Computed values

Compound & Space group & Case & Theory & E$_{form}$ [eV per atom] \\
\hline
LuMgAu$_{2}$ & Fm$\bar{3}$m, #225 & - & DFT-r2SCAN & -0.80 \\
ordered In$_{0.5}$Al$_{1.5}$Te$_{3}$ & P1, #1 & - & DFT-HSE06 & -0.53 \\
CaSn$_{2}$F$_{6}$ & Pnnm, #58 & - & DFT-PBE & -2.79 \\
Fr$_{2}$PdBr$_{2}$Cl$_{2}$ & Cmce, #64 & - & r2SCAN+rVV10 & -1.49 \\
CsSrInSe3 & Cmcm & - & DFT-PBE & -1.29 \\
CsFeGeO$_{4}$ & P6$_{3}$, #173 & - & r2SCAN+U+rVV10 & -1.89 \\
Tl$_{2}$CoF$_{4}$ & I4/mmm, #139 & - & DFT-r2SCAN & -2.07 \\
Co$_{2}$F$_{7}$ & Cm, #8 & - & DFT-r2SCAN & -1.91 \\
PrRu2Ga2B & P4/mmm & - & DFT-PBE & -0.59 \\
SiICl$_{2}$ & C2/m, #12 & - & r2SCAN+D4 & -1.03 \\
HfTi$_{2}$NbGe & I4/mmm, #139 & - & DFT-r2SCAN & -0.42 \\
Y4Zn3Sn4 & R3m & no spin & DFT-r2SCAN & -0.69 \\
BaRu2Si2 & P6222 & - & DFT-r2SCAN & -0.70 \\
In$_{3}$SbSeS$_{2}$ & Pmm2, #25 & - & r2SCAN+rVV10 & -0.49 \\
FeGe4P4 & P1 & - & DFT-r2SCAN & -0.12 \\
NaAcTi$_{2}$O$_{6}$ & Fm$\bar{3}$m, #225 & - & DFT-r2SCAN & -3.31 \\